Calculated properties

Y$_2$MnIr$_3$ [R$\bar{3}$m, no. 166] by r2SCAN => field gradient Vzz (Ir) -22.0 ×10²¹ V/m², field gradient's asymmetry (Ir) 0.90, quadrupole coupling size (Ir) 435 MHz, highest NQR line (Ir) 245 MHz
Y$_3$NiIr$_2$In$_3$ [P$\bar{6}$2m, no. 189] by r2SCAN => field gradient Vzz (Ir) 29.1 ×10²¹ V/m², field gradient's asymmetry (Ir) 0.00, quadrupole coupling size (Ir) 575 MHz, highest NQR line (Ir) 287 MHz
Nb$_2$Co$_3$Ir [P6$_3$/mmc, no. 194] by r2SCAN => field gradient Vzz (Ir) -5.09 ×10²¹ V/m², field gradient's asymmetry (Ir) 0.22, quadrupole coupling size (Ir) 100 MHz, highest NQR line (Ir) 50.6 MHz
Zr$_3$Rh$_2$PtAl$_3$ [P$\bar{6}$2m, no. 189] by r2SCAN => field gradient Vzz (Pt) 20.0 ×10²¹ V/m², field gradient's asymmetry (Pt) 0.00
SrRhIrAs$_2$ [I$\bar{4}$m2, no. 119] by r2SCAN => field gradient Vzz (Rh) 0.46 ×10²¹ V/m²
Y$_6$Au$_2$N [P2$_1$/c, no. 14] by r2SCAN => field gradient Vzz (Au) 11.8 ×10²¹ V/m², field gradient's asymmetry (Au) 0.34, quadrupole coupling size (Au) 156 MHz, highest NQR line (Au) 79.3 MHz
Ca2IrInC [P4/mmm] by r2SCAN => field gradient Vzz (Ir) -70.3 ×10²¹ V/m², field gradient's asymmetry (Ir) 0.00
AuScTe$_2$ [P2$_1$/c, no. 14] by r2SCAN+rVV10 => field gradient Vzz (Au) 20.9 ×10²¹ V/m², field gradient's asymmetry (Au) 0.57, quadrupole coupling size (Au) 277 MHz, highest NQR line (Au) 146 MHz
Ca$_6$AuSb$_2$ [P$\bar{6}$2m, no. 189] by r2SCAN+rVV10 => field gradient Vzz (Au) 25.4 ×10²¹ V/m², field gradient's asymmetry (Au) 0.00, quadrupole coupling size (Au) 336 MHz, highest NQR line (Au) 168 MHz
MgIr$_2$Al$_2$ [P4/mbm, no. 127] by r2SCAN => field gradient Vzz (Ir) -33.0 ×10²¹ V/m², field gradient's asymmetry (Ir) 0.17
CePdTl [P-62m] by r2SCAN => field gradient Vzz (Tl) -15.0 ×10²¹ V/m², field gradient's asymmetry (Tl) 0.22
TlCuHgCl$_5$ [C2/c, no. 15] by r2SCAN+U+rVV10 => field gradient Vzz (Hg) -19.9 ×10²¹ V/m², field gradient's asymmetry (Hg) 0.49, quadrupole coupling size (Hg) 186 MHz, highest NQR line (Hg) 96.8 MHz
Na$_3$IrBr$_6$ [P2$_1$/c, no. 14] by r2SCAN+rVV10 => field gradient Vzz (Ir) 1.30 ×10²¹ V/m², field gradient's asymmetry (Ir) 0.77, quadrupole coupling size (Ir) 25.7 MHz, highest NQR line (Ir) 14.0 MHz
Pt2RhIn [I4/mmm] by r2SCAN => field gradient Vzz (Pt) 7.88 ×10²¹ V/m², field gradient's asymmetry (Pt) 0.00, field gradient Vzz (Rh) -1.15 ×10²¹ V/m², field gradient Vzz (In) 0.01 ×10²¹ V/m²
Ba$_2$Pt$_4$AuAs$_3$ [P$\bar{4}$m2, no. 115] by r2SCAN => field gradient Vzz (Au) 9.66 ×10²¹ V/m², field gradient's asymmetry (Au) 0.00
AuAsO$_3$ [C2/m, no. 12] by r2SCAN => field gradient Vzz (Au) -16.3 ×10²¹ V/m², field gradient's asymmetry (Au) 0.00, quadrupole coupling size (Au) 216 MHz, highest NQR line (Au) 108 MHz
La$_8$FeRh$_2$ [C2/m, no. 12] by r2SCAN => field gradient Vzz (Fe) -4.63 ×10²¹ V/m², field gradient's asymmetry (Fe) 0.25, field gradient Vzz (Rh) -15.0 ×10²¹ V/m², field gradient's asymmetry (Rh) 0.52
La$_{13}$Au$_2$ [P$\bar{1}$, no. 2] by r2SCAN => field gradient Vzz (Au) 7.83 ×10²¹ V/m², field gradient's asymmetry (Au) 0.43, quadrupole coupling size (Au) 104 MHz, highest NQR line (Au) 53.3 MHz
AuCr$_2$HS$_4$ [P$\bar{6}$m2, no. 187] by r2SCAN => field gradient Vzz (Au) -47.4 ×10²¹ V/m², field gradient's asymmetry (Au) 0.00, quadrupole coupling size (Au) 628 MHz, highest NQR line (Au) 314 MHz
Y$_2$PtAuGa$_4$ [Amm2, no. 38] by r2SCAN => field gradient Vzz (Pt) 11.0 ×10²¹ V/m², field gradient's asymmetry (Pt) 0.26, field gradient Vzz (Au) 8.93 ×10²¹ V/m², field gradient's asymmetry (Au) 0.42, quadrupole coupling size (Au) 118 MHz, highest NQR line (Au) 60.8 MHz
TlHg$_2$MnCl$_8$ [P$\bar{1}$, no. 2] by r2SCAN+U+rVV10 => field gradient Vzz (Hg) 21.8 ×10²¹ V/m², field gradient's asymmetry (Hg) 0.41, quadrupole coupling size (Hg) 204 MHz, highest NQR line (Hg) 105 MHz
Gd$_3$Os [Pnma, no. 62] by r2SCAN => field gradient Vzz (Os) 13.9 ×10²¹ V/m², field gradient's asymmetry (Os) 0.13, quadrupole coupling size (Os) 289 MHz, highest NQR line (Os) 145 MHz
MgPd$_5$Au$_2$ [I4/mmm, no. 139] by r2SCAN => field gradient Vzz (Au) 13.2 ×10²¹ V/m², field gradient's asymmetry (Au) 0.29
NiIrBi6 [C2/m] by r2SCAN+rVV10 => field gradient Vzz (Ir) 2.54 ×10²¹ V/m², field gradient's asymmetry (Ir) 0.98
KAu$_2$AsS$_4$ [I222, no. 23] by r2SCAN+rVV10 => field gradient Vzz (Au) -46.4 ×10²¹ V/m², field gradient's asymmetry (Au) 0.18
Fe$_4$Pd$_5$Pt [P4/mmm, no. 123] by r2SCAN => field gradient Vzz (Pt) -1.86 ×10²¹ V/m², field gradient's asymmetry (Pt) 0.00
SrAuAl [P6$_3$/mmc, no. 194] by r2SCAN => field gradient Vzz (Au) 27.2 ×10²¹ V/m², field gradient's asymmetry (Au) 0.00
NaSr3MoO6 [C2/c] by r2SCAN+U => field gradient Vzz (Na) -1.62 ×10²¹ V/m², field gradient's asymmetry (Na) 0.31, quadrupole coupling size (Na) 4.08 MHz, highest NQR line (Na) 2.07 MHz, field gradient Vzz (Mo) 7.46 ×10²¹ V/m², field gradient's asymmetry (Mo) 0.09
Zr$_{10}$AuBi$_6$ [P$\bar{3}$1m, no. 162] by r2SCAN => field gradient Vzz (Au) 14.3 ×10²¹ V/m², field gradient's asymmetry (Au) 0.00, quadrupole coupling size (Au) 189 MHz, highest NQR line (Au) 94.3 MHz
HgBiAs [P3m1] by r2SCAN+rVV10 => field gradient Vzz (Hg) -6.55 ×10²¹ V/m², field gradient's asymmetry (Hg) 0.00, quadrupole coupling size (Hg) 61.3 MHz, highest NQR line (Hg) 30.6 MHz
Hf6AuSn2 [P-62m] by r2SCAN => field gradient Vzz (Au) 27.4 ×10²¹ V/m², field gradient's asymmetry (Au) 0.00, quadrupole coupling size (Au) 363 MHz, highest NQR line (Au) 181 MHz
KAuH [C2/m, no. 12] by r2SCAN => field gradient Vzz (Au) -90.7 ×10²¹ V/m², field gradient's asymmetry (Au) 0.04